hexagonal Al₃CuNiPdZr₃ (space group No. 174), +1.5% (112̄0) biaxial strain
functional: TM
computed bandgap: 0.00 eV